Simulation summary

bare Cu(111), surface Cu atom (bonded to 9 Cu, and to C and Al of the adsorbate; 0.3 Å above the adsorbate-free surface's top heavy atom) beside intact adsorbed AlEt3, coverage 1.14 per nm² / PBEsol ΔSCF on r²SCAN+rVV10 geometries (remark: its lab check passed, but had no case like this) / Cu 2p3/2 core-level binding energy (CLBE, Fermi-level reference, aligned to one measured peak): 932.79 eV / binding energy offset of the copper 2p3/2 photoemission peak from the substrate's own peak: -0.02 eV